Relaxed structures from a DFT study of interstitial F at the Si core of the basal 90° Shockley partial in SiC (P63mc)

They can include metastable forms and reference structures, such as a clean host or a free molecule. Learned potentials proposed many of the starting structures, and made any amorphous part.

The defect in the dipole's cell (C448FSi448, charge -1), relaxed in r2SCAN:
897
Lattice="19.5527 -20.1928 -1.5565 17.7566 20.1928 1.5522 0 0 12.3107" pbc="T T T"
Si 8.975 -2.388 -0.184
C 8.89 -5.508 -0.064
C 17.604 -17.964 -0.009
Si 19.388 -17.339 -0.006
C 19.466 -15.446 -0.01
Si 15.945 -14.795 -0.012
Si 21.252 -14.82 -0.011
C 15.974 -12.905 -0.013
C 21.289 -12.918 -0.013
Si 14.206 -12.279 -0.014
Si 19.517 -12.285 -0.011
Si 24.856 -12.304 -0.019
C 14.205 -10.405 -0.015
C 19.523 -10.394 -0.011
C 24.868 -10.393 -0.014
Si 12.429 -9.796 -0.017
Si 17.744 -9.765 -0.011
Si 23.086 -9.75 -0.011
Si 28.434 -9.752 -0.017
C 12.411 -7.921 -0.021
C 17.719 -7.873 -0.01
C 23.076 -7.842 -0.008
C 28.445 -7.823 -0.012
Si 8.884 -7.358 -0.037
Si 14.17 -7.285 -0.013
Si 19.488 -7.239 -0.008
Si 24.859 -7.191 -0.007
Si 30.238 -7.198 -0.018
C 14.127 -5.408 -0.008
C 19.431 -5.351 -0.004
C 24.828 -5.284 0
C 30.27 -5.284 -0.021
Si 10.645 -4.89 -0.019
Si 5.413 -4.815 -0.022
Si 15.872 -4.749 -0.004
Si 21.196 -4.702 -0.004
Si 32.095 -4.693 -0.011
Si 26.617 -4.604 0.024
C 10.652 -3.058 -0.009
C 5.496 -2.928 -0.019
C 15.768 -2.858 0.005
C 21.069 -2.811 0.001
C 32.198 -2.795 -0.013
Si 13.985 -2.255 0.005
Si 3.798 -2.239 0.011
Si 19.253 -2.195 0.004
Si 24.619 -2.104 0.019
Si 30.416 -2.108 -0.023
C 13.776 -0.367 0.03
C 19.019 -0.312 0.015
C 24.161 -0.26 -0.008
C 36.035 -0.303 -0.002
C 30.843 -0.229 0.004
C 26.551 -2.676 0.078
C 4.064 -0.346 0.072
Si 5.939 0.244 0.123
Si 11.987 0.228 0.072
Si 27.112 0.519 0.289
Si 9.405 0.204 1.202
C 8.074 -3.03 1.363
Si 25.057 0.529 1.42
C 8.967 2.096 1.414
C 20.248 -17.979 1.536
C 22.128 -15.463 1.53
C 16.815 -15.432 1.526
Si 18.591 -14.807 1.527
Si 23.926 -14.847 1.522
C 13.328 -12.885 1.525
C 18.628 -12.911 1.526
C 23.958 -12.935 1.522
Si 16.859 -12.282 1.526
Si 22.183 -12.291 1.526
C 11.55 -10.415 1.522
C 16.861 -10.399 1.526
C 22.193 -10.392 1.528
C 27.542 -10.403 1.522
Si 9.773 -9.813 1.519
Si 15.085 -9.778 1.525
Si 20.41 -9.759 1.529
Si 25.763 -9.747 1.525
C 9.765 -7.947 1.509
C 15.062 -7.895 1.525
C 20.391 -7.861 1.531
C 25.765 -7.827 1.53
Si 11.529 -7.329 1.524
Si 16.823 -7.257 1.529
Si 22.167 -7.221 1.531
Si 27.552 -7.178 1.532
C 6.259 -5.459 1.515
C 11.508 -5.467 1.528
C 16.768 -5.372 1.534
C 22.115 -5.329 1.535
C 27.562 -5.261 1.539
Si 8.031 -4.88 1.457
Si 13.24 -4.789 1.53
Si 18.523 -4.725 1.536
Si 23.889 -4.669 1.538
Si 29.392 -4.648 1.531
C 2.899 -2.873 1.542
C 13.164 -2.898 1.543
C 18.402 -2.834 1.543
C 23.762 -2.78 1.546
C 29.473 -2.751 1.531
Si 6.377 -2.36 1.526
Si 11.395 -2.312 1.527
Si 16.602 -2.216 1.547
Si 21.925 -2.171 1.544
Si 33.144 -2.178 1.536
C 33.436 -0.288 1.541
Si 35.21 0.335 1.544
Si 29.968 0.392 1.514
C 19.71 2.221 1.548
C 30.097 2.286 1.548
C 24.899 2.387 1.547
Si 5.189 2.799 1.545
Si 10.751 2.759 1.516
Si 16.146 2.822 1.55
Si 21.458 2.863 1.546
Si 31.871 2.892 1.541
C 5.254 4.7 1.536
C 10.687 4.662 1.531
C 16.062 4.714 1.545
C 21.388 4.75 1.546
C 31.928 4.778 1.54
Si 7.06 5.312 1.509
Si 12.468 5.319 1.54
Si 17.834 5.355 1.545
Si 23.143 5.398 1.548
Si 28.423 5.446 1.539
C 7.081 7.234 1.527
C 12.443 7.23 1.541
C 17.795 7.251 1.544
C 23.116 7.28 1.543
C 28.426 7.314 1.537
Si 10.655 7.86 1.538
Si 16.012 7.87 1.544
Si 21.34 7.883 1.543
Si 26.649 7.907 1.54
C 10.659 9.777 1.542
C 16.007 9.765 1.544
C 21.329 9.763 1.541
C 26.644 9.771 1.534
Si 14.231 10.404 1.544
Si 19.559 10.393 1.543
Si 24.868 10.377 1.537
C 24.867 12.247 1.533
C 14.255 12.31 1.547
C 19.574 12.285 1.544
Si 16.044 12.929 1.547
Si 21.35 12.895 1.541
C 16.104 14.822 1.549
C 21.394 14.778 1.543
Si 17.9 15.448 1.55
Si 27.667 -2.08 1.575
C 11.151 -0.422 1.593
C 1.36 -0.317 1.554
C 16.374 -0.331 1.567
C 21.654 -0.293 1.556
C 28.181 -0.23 1.631
Si 3.164 0.303 1.569
Si 14.56 0.284 1.588
Si 19.868 0.327 1.555
C 3.363 2.196 1.552
C 14.374 2.178 1.553
Si 26.657 2.976 1.573
C 26.662 4.838 1.558
C 18.019 17.345 1.556
Si 16.272 17.993 1.554
C 6.75 -0.524 1.759
C 8.28 -0.528 2.473
Si 8.81 -2.36 2.906
Si 8.883 -7.345 3.044
C 8.879 -5.483 3.019
Si 10.618 -4.835 3.049
C 24.385 -0.232 3.029
C 30.838 -0.248 3.024
Si 7.944 2.721 2.973
C 7.957 4.645 3.027
C 17.588 -17.964 3.067
Si 19.377 -17.34 3.07
C 19.46 -15.447 3.067
Si 15.954 -14.783 3.065
Si 21.247 -14.82 3.066
C 15.981 -12.898 3.065
C 21.286 -12.918 3.065
Si 14.211 -12.279 3.065
Si 19.514 -12.286 3.066
Si 24.858 -12.306 3.058
C 14.208 -10.406 3.064
C 19.522 -10.395 3.067
C 24.869 -10.395 3.064
Si 12.432 -9.8 3.062
Si 17.742 -9.767 3.067
Si 23.087 -9.751 3.066
Si 28.434 -9.753 3.064
C 12.417 -7.93 3.058
C 17.718 -7.875 3.068
C 23.077 -7.842 3.069
C 28.445 -7.825 3.072
Si 14.172 -7.287 3.063
Si 19.488 -7.24 3.07
Si 24.86 -7.192 3.069
Si 30.238 -7.199 3.075
C 14.13 -5.409 3.065
C 19.431 -5.352 3.074
C 24.833 -5.286 3.07
C 30.269 -5.285 3.084
Si 5.413 -4.821 3.065
Si 15.87 -4.748 3.073
Si 21.196 -4.704 3.076
Si 32.095 -4.695 3.075
Si 26.623 -4.61 3.066
C 5.502 -2.943 3.073
C 10.575 -2.939 3.057
C 15.762 -2.855 3.081
C 21.07 -2.815 3.082
C 32.198 -2.801 3.08
C 26.574 -2.685 3.054
Si 3.793 -2.249 3.081
Si 13.974 -2.249 3.088
Si 19.256 -2.198 3.082
Si 24.674 -2.109 3.051
Si 30.423 -2.107 3.072
C 13.687 -0.367 3.143
C 3.982 -0.35 3.111
C 19.028 -0.315 3.088
C 36.037 -0.304 3.09
Si 5.772 0.241 3.147
Si 0.527 0.321 3.101
Si 17.235 0.31 3.094
Si 22.542 0.356 3.066
Si 32.583 0.359 3.062
C 6.074 2.132 3.068
C 11.657 2.121 3.087
C 17.06 2.205 3.086
C 22.346 2.246 3.086
C 32.725 2.254 3.075
C 27.53 2.373 3.116
Si 2.499 2.833 3.095
Si 13.448 2.784 3.091
Si 18.818 2.842 3.085
Si 24.068 2.922 3.102
Si 34.498 2.871 3.077
Si 29.279 2.992 3.081
C 13.373 4.683 3.082
C 18.735 4.731 3.083
C 24.027 4.799 3.096
C 29.303 4.847 3.074
Si 9.76 5.283 3.066
Si 15.154 5.336 3.084
Si 20.497 5.37 3.084
Si 25.78 5.44 3.092
Si 31.072 5.432 3.078
C 9.759 7.212 3.075
C 15.12 7.24 3.083
C 20.46 7.261 3.082
C 25.768 7.309 3.082
Si 7.98 7.87 3.069
Si 13.333 7.863 3.082
Si 18.682 7.876 3.082
Si 23.992 7.898 3.081
Si 29.31 7.912 3.077
C 13.333 9.77 3.083
C 18.672 9.764 3.082
C 23.983 9.767 3.077
Si 11.554 10.424 3.081
Si 16.9 10.398 3.083
Si 22.212 10.386 3.08
C 11.572 12.347 3.085
C 16.922 12.297 3.085
C 22.218 12.268 3.08
Si 18.703 12.916 3.084
Si 23.992 12.864 3.072
Si 13.371 12.952 3.085
C 13.422 14.849 3.088
C 18.76 14.806 3.087
Si 20.545 15.425 3.085
Si 15.233 15.464 3.089
C 15.352 17.36 3.093
Si 18.923 17.978 3.096
Si 11.815 0.219 3.189
Si 27.886 0.552 3.36
Si 8.342 0.213 4.294
C 8.06 -3.01 4.496
Si 29.963 0.536 4.475
C 8.797 2.083 4.504
C 20.243 -17.978 4.608
C 22.126 -15.462 4.604
C 16.811 -15.434 4.605
Si 18.589 -14.809 4.607
Si 23.925 -14.845 4.597
C 13.328 -12.888 4.604
C 18.627 -12.913 4.606
C 23.957 -12.935 4.597
Si 16.859 -12.282 4.606
Si 22.182 -12.291 4.602
C 11.551 -10.415 4.601
C 16.861 -10.399 4.606
C 22.193 -10.392 4.605
C 27.541 -10.405 4.599
Si 9.773 -9.814 4.595
Si 15.084 -9.777 4.604
Si 20.411 -9.758 4.606
Si 25.762 -9.747 4.603
C 9.766 -7.949 4.582
C 15.061 -7.894 4.604
C 20.392 -7.859 4.608
C 25.763 -7.826 4.608
Si 11.528 -7.327 4.588
Si 16.822 -7.257 4.607
Si 22.17 -7.218 4.609
Si 27.546 -7.169 4.61
C 6.26 -5.466 4.597
C 11.506 -5.462 4.582
C 16.767 -5.373 4.611
C 22.123 -5.324 4.611
C 27.538 -5.239 4.618
Si 8.023 -4.872 4.556
Si 13.246 -4.801 4.604
Si 18.522 -4.726 4.613
Si 23.903 -4.661 4.609
Si 29.343 -4.596 4.608
C 2.901 -2.867 4.623
C 13.178 -2.92 4.615
C 18.399 -2.836 4.617
C 23.806 -2.765 4.605
C 29.349 -2.627 4.604
Si 11.414 -2.366 4.627
Si 6.381 -2.301 4.609
Si 16.603 -2.218 4.62
Si 21.949 -2.168 4.613
Si 33.139 -2.173 4.613
Si 27.381 -2.056 4.645
C 1.379 -0.318 4.647
C 16.387 -0.332 4.627
C 21.693 -0.29 4.603
C 33.381 -0.282 4.614
Si 14.585 0.286 4.642
Si 19.888 0.327 4.615
Si 35.176 0.337 4.621
Si 25.122 0.381 4.642
C 3.378 2.19 4.636
C 14.389 2.181 4.625
C 19.713 2.22 4.622
C 24.961 2.283 4.63
C 30.149 2.389 4.609
Si 10.681 2.687 4.6
Si 5.209 2.785 4.629
Si 16.154 2.825 4.623
Si 21.462 2.858 4.625
Si 31.897 2.932 4.613
Si 26.673 2.976 4.649
C 10.654 4.622 4.611
C 5.261 4.69 4.616
C 16.066 4.715 4.621
C 21.389 4.748 4.622
C 26.662 4.839 4.63
C 31.947 4.807 4.615
Si 7.067 5.299 4.588
Si 12.451 5.299 4.617
Si 17.836 5.356 4.621
Si 23.139 5.41 4.625
Si 28.427 5.445 4.623
C 7.083 7.226 4.604
C 12.435 7.219 4.619
C 17.797 7.252 4.621
C 23.112 7.288 4.62
C 28.427 7.315 4.618
Si 10.654 7.86 4.615
Si 16.013 7.871 4.621
Si 21.339 7.886 4.62
Si 26.65 7.91 4.618
C 10.659 9.777 4.619
C 16.008 9.766 4.621
C 21.327 9.765 4.619
C 26.644 9.772 4.611
Si 14.231 10.406 4.622
Si 19.558 10.394 4.621
Si 24.869 10.38 4.614
C 14.255 12.312 4.624
C 19.573 12.285 4.622
C 24.868 12.252 4.61
Si 16.044 12.929 4.625
Si 21.349 12.895 4.62
C 16.104 14.823 4.628
C 21.393 14.777 4.622
Si 17.9 15.449 4.628
C 18.019 17.347 4.635
Si 16.271 17.993 4.635
C 6.598 -0.403 4.688
C 26.906 -0.239 4.696
Si 3.193 0.298 4.67
C 11.02 -0.536 4.837
C 9.481 -0.556 5.515
Si 8.975 -2.388 5.971
C 17.594 -17.964 6.14
Si 19.382 -17.341 6.146
C 19.463 -15.448 6.145
Si 15.943 -14.796 6.144
Si 21.25 -14.821 6.144
C 15.974 -12.906 6.144
C 21.288 -12.919 6.143
Si 14.207 -12.279 6.143
Si 19.516 -12.286 6.143
Si 24.856 -12.304 6.136
C 14.205 -10.405 6.143
C 19.522 -10.395 6.144
C 24.868 -10.394 6.142
Si 12.429 -9.796 6.14
Si 17.743 -9.765 6.144
Si 23.086 -9.751 6.144
Si 28.434 -9.753 6.139
C 12.411 -7.921 6.135
C 17.719 -7.874 6.145
C 23.076 -7.843 6.147
C 28.444 -7.825 6.145
Si 8.884 -7.358 6.119
Si 14.17 -7.286 6.143
Si 19.489 -7.239 6.147
Si 24.859 -7.191 6.147
Si 30.236 -7.197 6.139
C 8.89 -5.508 6.092
C 14.127 -5.408 6.147
C 19.431 -5.352 6.15
C 30.264 -5.282 6.136
Si 10.645 -4.89 6.136
Si 5.413 -4.816 6.134
Si 21.197 -4.703 6.149
Si 32.085 -4.685 6.145
C 10.652 -3.058 6.147
C 5.497 -2.929 6.137
C 21.071 -2.813 6.147
C 32.174 -2.781 6.141
Si 30.381 -2.096 6.13
C 30.664 -0.211 6.092
Si 32.503 0.37 6.125
C 11.684 2.122 6.143
Si 7.955 2.725 6.091
C 7.96 4.648 6.126
Si 9.76 5.287 6.145
Si 7.98 7.869 6.147
C 24.829 -5.285 6.153
Si 15.871 -4.749 6.151
Si 26.618 -4.607 6.176
C 15.767 -2.859 6.159
C 26.563 -2.683 6.22
Si 13.985 -2.255 6.16
Si 3.798 -2.239 6.167
Si 19.256 -2.197 6.152
Si 24.632 -2.103 6.179
C 13.775 -0.367 6.185
C 4.066 -0.346 6.229
C 19.027 -0.314 6.152
C 24.264 -0.266 6.176
C 36.028 -0.304 6.152
Si 11.986 0.228 6.227
Si 0.514 0.323 6.169
Si 17.225 0.31 6.166
Si 22.511 0.34 6.163
C 6.105 2.141 6.184
C 17.056 2.204 6.164
C 22.343 2.241 6.158
C 32.709 2.256 6.153
C 27.535 2.395 6.185
Si 2.494 2.836 6.167
Si 13.46 2.796 6.155
Si 18.816 2.84 6.161
Si 24.071 2.917 6.159
Si 34.489 2.867 6.157
Si 29.278 2.959 6.156
C 13.378 4.69 6.157
C 18.734 4.73 6.16
C 24.026 4.798 6.153
C 29.305 4.831 6.16
Si 15.157 5.34 6.158
Si 20.497 5.369 6.16
Si 25.779 5.443 6.165
Si 31.069 5.427 6.156
C 9.76 7.215 6.153
C 15.122 7.242 6.159
C 20.46 7.261 6.159
C 25.767 7.312 6.157
Si 13.334 7.862 6.157
Si 18.682 7.876 6.16
Si 23.992 7.899 6.158
Si 29.312 7.913 6.157
C 13.334 9.768 6.159
C 18.672 9.764 6.16
C 23.983 9.768 6.154
Si 11.556 10.42 6.159
Si 16.9 10.398 6.161
Si 22.212 10.387 6.157
C 11.577 12.337 6.164
C 16.922 12.297 6.163
C 22.219 12.267 6.157
Si 18.703 12.916 6.162
Si 23.993 12.861 6.152
Si 13.372 12.951 6.165
C 13.424 14.85 6.169
C 18.76 14.807 6.165
Si 20.545 15.428 6.164
Si 15.232 15.466 6.167
C 15.348 17.364 6.171
Si 18.925 17.979 6.177
Si 5.94 0.243 6.279
Si 27.192 0.564 6.381
Si 9.405 0.204 7.358
C 8.074 -3.031 7.519
Si 8.031 -4.881 7.612
C 8.967 2.096 7.569
C 20.245 -17.979 7.688
C 22.127 -15.464 7.684
C 16.816 -15.43 7.682
Si 18.593 -14.806 7.682
Si 23.926 -14.847 7.677
C 13.325 -12.892 7.681
C 18.628 -12.911 7.682
C 23.958 -12.935 7.677
Si 16.86 -12.281 7.681
Si 22.182 -12.291 7.681
C 11.55 -10.416 7.68
C 16.861 -10.399 7.682
C 22.193 -10.392 7.683
C 27.542 -10.403 7.678
Si 9.773 -9.815 7.676
Si 15.084 -9.779 7.681
Si 20.41 -9.759 7.684
Si 25.762 -9.746 7.681
C 9.765 -7.948 7.665
C 15.062 -7.896 7.681
C 20.389 -7.862 7.686
C 25.763 -7.826 7.686
Si 11.529 -7.33 7.68
Si 16.823 -7.257 7.685
Si 22.166 -7.222 7.686
Si 27.55 -7.175 7.688
C 6.259 -5.46 7.671
C 11.508 -5.467 7.684
C 16.769 -5.372 7.689
C 22.112 -5.332 7.689
C 27.557 -5.258 7.697
Si 13.24 -4.789 7.685
Si 18.523 -4.725 7.69
Si 23.886 -4.673 7.689
Si 29.385 -4.642 7.69
C 2.898 -2.873 7.697
C 13.164 -2.898 7.699
C 18.403 -2.833 7.693
C 23.752 -2.793 7.688
C 29.458 -2.744 7.691
Si 6.377 -2.36 7.682
Si 11.395 -2.312 7.682
Si 16.604 -2.216 7.699
Si 21.924 -2.168 7.689
Si 33.126 -2.174 7.684
Si 27.651 -2.075 7.72
C 11.152 -0.422 7.748
C 1.36 -0.317 7.707
C 16.376 -0.331 7.716
C 21.633 -0.295 7.679
C 33.382 -0.282 7.653
Si 3.163 0.303 7.723
Si 14.561 0.284 7.74
Si 19.863 0.327 7.691
Si 35.18 0.337 7.68
Si 29.903 0.408 7.688
Si 25.183 0.527 7.715
C 3.363 2.195 7.706
C 14.373 2.178 7.707
C 19.708 2.221 7.697
C 30.091 2.291 7.697
C 24.916 2.39 7.705
Si 5.189 2.799 7.7
Si 10.751 2.759 7.672
Si 16.146 2.822 7.702
Si 21.459 2.859 7.696
Si 31.862 2.893 7.694
Si 26.657 3.011 7.719
C 5.254 4.7 7.691
C 10.687 4.662 7.687
C 16.062 4.714 7.699
C 21.388 4.748 7.698
C 31.927 4.779 7.696
C 26.663 4.864 7.708
Si 7.06 5.312 7.664
Si 12.468 5.318 7.696
Si 17.834 5.355 7.698
Si 23.143 5.398 7.699
Si 28.429 5.447 7.7
C 7.08 7.234 7.682
C 12.443 7.229 7.697
C 17.795 7.251 7.698
C 23.116 7.281 7.697
C 28.43 7.316 7.696
Si 10.655 7.859 7.694
Si 16.012 7.87 7.699
Si 21.341 7.883 7.697
Si 26.651 7.906 7.698
C 10.659 9.777 7.697
C 16.007 9.765 7.7
C 21.329 9.763 7.696
C 26.645 9.771 7.69
Si 14.23 10.405 7.7
Si 19.559 10.394 7.698
Si 24.868 10.377 7.693
C 24.867 12.247 7.689
C 14.254 12.311 7.703
C 19.575 12.285 7.7
Si 16.044 12.93 7.703
Si 21.35 12.895 7.697
C 16.103 14.824 7.706
C 21.394 14.778 7.699
Si 17.898 15.449 7.706
C 18.016 17.345 7.712
Si 16.267 17.994 7.709
C 28.16 -0.232 7.781
C 6.75 -0.524 7.914
C 8.28 -0.528 8.628
Si 8.81 -2.36 9.062
Si 27.1 0.548 9.147
Si 7.944 2.722 9.128
C 17.595 -17.962 9.221
Si 19.382 -17.338 9.225
C 19.463 -15.445 9.222
Si 15.959 -14.78 9.222
Si 21.249 -14.819 9.222
C 15.981 -12.897 9.222
C 21.287 -12.918 9.22
Si 14.208 -12.284 9.221
Si 19.515 -12.285 9.221
Si 24.858 -12.306 9.214
C 14.207 -10.409 9.22
C 19.522 -10.395 9.223
C 24.869 -10.394 9.22
Si 12.432 -9.8 9.217
Si 17.743 -9.766 9.222
Si 23.086 -9.751 9.222
Si 28.434 -9.751 9.219
C 12.418 -7.931 9.213
C 17.718 -7.875 9.224
C 23.076 -7.842 9.225
C 28.444 -7.822 9.228
Si 8.883 -7.345 9.199
Si 14.172 -7.286 9.218
Si 19.488 -7.24 9.225
Si 24.859 -7.19 9.225
Si 30.236 -7.195 9.231
C 8.879 -5.484 9.175
C 14.131 -5.409 9.22
C 19.43 -5.352 9.229
C 24.827 -5.285 9.227
C 30.267 -5.281 9.241
Si 5.413 -4.821 9.22
Si 10.618 -4.835 9.205
Si 15.871 -4.747 9.228
Si 21.195 -4.704 9.229
Si 32.091 -4.69 9.231
Si 26.614 -4.6 9.22
C 5.502 -2.942 9.228
C 10.575 -2.939 9.212
C 15.764 -2.854 9.236
C 21.067 -2.814 9.232
C 32.19 -2.792 9.237
C 26.543 -2.671 9.199
Si 3.793 -2.249 9.236
Si 13.976 -2.248 9.243
Si 19.253 -2.195 9.234
Si 24.61 -2.103 9.207
Si 30.408 -2.101 9.24
C 19.019 -0.313 9.232
C 24.188 -0.276 9.186
C 36.024 -0.302 9.228
C 30.827 -0.223 9.187
Si 0.521 0.322 9.248
Si 17.23 0.311 9.244
Si 22.457 0.34 9.214
Si 32.601 0.366 9.194
C 6.074 2.132 9.223
C 11.658 2.121 9.242
C 17.057 2.205 9.239
C 22.326 2.242 9.237
C 32.731 2.26 9.228
Si 2.498 2.833 9.248
Si 13.448 2.784 9.246
Si 18.814 2.842 9.236
Si 24.055 2.919 9.244
Si 29.268 2.941 9.238
Si 34.503 2.874 9.23
C 7.957 4.645 9.182
C 13.374 4.683 9.237
C 18.733 4.731 9.236
C 24.019 4.799 9.249
C 29.3 4.816 9.238
Si 9.76 5.283 9.221
Si 15.155 5.336 9.239
Si 20.496 5.37 9.236
Si 25.776 5.435 9.249
Si 31.065 5.422 9.234
C 9.759 7.212 9.231
C 15.12 7.24 9.238
C 20.46 7.261 9.236
C 25.766 7.306 9.24
Si 7.98 7.87 9.225
Si 13.333 7.863 9.237
Si 18.682 7.876 9.237
Si 23.992 7.897 9.236
Si 29.309 7.91 9.235
C 13.332 9.77 9.239
C 18.672 9.764 9.237
C 23.983 9.766 9.232
Si 11.554 10.425 9.237
Si 16.9 10.399 9.238
Si 22.212 10.386 9.235
C 11.571 12.349 9.241
C 16.922 12.297 9.24
C 22.219 12.268 9.235
Si 18.703 12.916 9.24
Si 23.992 12.863 9.228
Si 13.369 12.955 9.24
C 18.76 14.806 9.242
C 13.418 14.855 9.242
Si 20.545 15.425 9.24
Si 15.228 15.468 9.244
C 15.34 17.366 9.246
C 13.69 -0.366 9.298
C 3.981 -0.35 9.266
Si 5.772 0.241 9.302
Si 11.816 0.219 9.344
C 27.518 2.371 9.263
Si 18.922 17.979 9.251
Si 8.342 0.213 10.449
Si 9.773 -9.815 10.75
C 9.766 -7.95 10.737
Si 11.528 -7.327 10.743
C 11.507 -5.462 10.737
Si 8.023 -4.871 10.711
C 8.06 -3.01 10.652
Si 24.954 0.362 10.745
C 8.797 2.083 10.659
Si 7.067 5.299 10.744
C 20.246 -17.977 10.763
C 22.127 -15.461 10.759
C 16.818 -15.431 10.761
Si 18.594 -14.806 10.763
Si 23.925 -14.845 10.752
C 13.323 -12.896 10.76
C 18.629 -12.911 10.761
C 23.958 -12.934 10.753
Si 16.86 -12.281 10.762
Si 22.183 -12.291 10.758
C 11.55 -10.417 10.755
C 16.861 -10.398 10.761
C 22.193 -10.391 10.76
C 27.541 -10.404 10.755
Si 15.084 -9.778 10.759
Si 20.41 -9.758 10.761
Si 25.763 -9.745 10.759
C 15.061 -7.893 10.759
C 20.391 -7.86 10.764
C 25.763 -7.823 10.764
Si 16.823 -7.256 10.762
Si 22.168 -7.219 10.764
Si 27.545 -7.163 10.765
C 6.26 -5.466 10.752
C 16.768 -5.372 10.766
C 22.118 -5.326 10.768
C 27.535 -5.228 10.773
Si 13.247 -4.8 10.759
Si 18.522 -4.724 10.768
Si 23.897 -4.665 10.769
Si 29.343 -4.583 10.767
C 2.901 -2.867 10.777
C 13.179 -2.92 10.77
C 18.401 -2.833 10.774
C 23.784 -2.775 10.773
C 29.345 -2.619 10.77
Si 11.414 -2.366 10.782
Si 6.381 -2.3 10.764
Si 16.605 -2.216 10.776
Si 21.928 -2.163 10.769
Si 33.147 -2.175 10.765
Si 27.311 -2.02 10.797
C 6.598 -0.403 10.843
C 1.374 -0.317 10.797
C 16.389 -0.33 10.784
C 21.619 -0.29 10.766
C 33.401 -0.279 10.761
F 28.813 0.127 10.8
Si 3.191 0.299 10.823
Si 14.586 0.287 10.799
Si 19.85 0.327 10.774
Si 35.191 0.339 10.77
Si 30.315 0.553 10.754
C 3.377 2.19 10.79
C 14.389 2.181 10.781
C 19.698 2.222 10.777
C 24.921 2.276 10.777
C 30.178 2.371 10.778
Si 10.682 2.687 10.755
Si 5.209 2.785 10.783
Si 16.154 2.825 10.779
Si 21.446 2.862 10.772
Si 26.652 2.943 10.797
Si 31.924 2.949 10.774
C 10.654 4.622 10.766
C 5.261 4.69 10.771
C 16.067 4.715 10.777
C 21.383 4.751 10.776
C 26.653 4.817 10.788
C 31.951 4.811 10.774
Si 12.451 5.298 10.773
Si 17.837 5.356 10.776
Si 23.135 5.41 10.776
Si 28.418 5.426 10.776
C 7.083 7.226 10.76
C 12.435 7.219 10.774
C 17.797 7.252 10.776
C 23.111 7.288 10.776
C 28.424 7.302 10.773
Si 10.653 7.86 10.77
Si 16.013 7.871 10.776
Si 21.338 7.886 10.775
Si 26.649 7.904 10.775
C 10.659 9.778 10.774
C 16.008 9.766 10.776
C 21.327 9.765 10.774
C 26.644 9.768 10.768
Si 14.231 10.406 10.776
Si 19.558 10.394 10.776
Si 24.869 10.378 10.77
C 14.255 12.312 10.778
C 19.574 12.285 10.778
C 24.868 12.25 10.766
Si 16.044 12.93 10.779
Si 21.349 12.894 10.775
C 16.103 14.824 10.781
C 21.393 14.776 10.777
Si 17.899 15.45 10.782
C 18.017 17.348 10.788
Si 16.267 17.995 10.785
C 26.679 -0.246 10.872
C 11.021 -0.535 10.993
C 9.481 -0.556 11.669
Si 7.955 2.725 12.247
Si 0.518 0.324 12.324
Si 17.221 0.31 12.331
Si 22.434 0.351 12.309
Si 32.618 0.364 12.332
C 6.104 2.142 12.339
C 11.684 2.122 12.298
C 17.054 2.204 12.323
C 22.322 2.248 12.312
C 27.502 2.339 12.348
C 32.736 2.259 12.316
Si 2.496 2.836 12.323
Si 13.46 2.796 12.311
Si 18.814 2.841 12.319
Si 24.049 2.926 12.305
Si 29.26 2.924 12.324
Si 34.508 2.874 12.318
C 7.96 4.648 12.281
C 13.379 4.69 12.312
C 18.733 4.73 12.317
C 24.019 4.799 12.31
C 29.293 4.803 12.314
Si 9.76 5.287 12.3
Si 15.158 5.339 12.314
Si 20.496 5.37 12.316
Si 25.778 5.429 12.322
Si 31.061 5.417 12.313
C 9.76 7.215 12.308
C 15.122 7.241 12.314
C 20.46 7.261 12.315
C 25.767 7.302 12.315
Si 7.98 7.87 12.302
Si 13.334 7.862 12.312
Si 18.682 7.876 12.316
Si 23.992 7.895 12.314
Si 29.308 7.91 12.309
C 13.334 9.768 12.314
C 18.672 9.764 12.315
C 23.984 9.765 12.31
Si 11.557 10.42 12.314
Si 16.9 10.398 12.316
Si 22.212 10.385 12.312
C 11.578 12.336 12.317
C 16.922 12.297 12.317
C 22.219 12.266 12.313
Si 18.703 12.917 12.317
Si 23.993 12.861 12.307
Si 13.373 12.95 12.318
C 13.427 14.848 12.32
C 18.76 14.807 12.319
Si 20.545 15.428 12.318
Si 15.234 15.465 12.321
C 15.353 17.363 12.325
Si 18.924 17.979 12.331
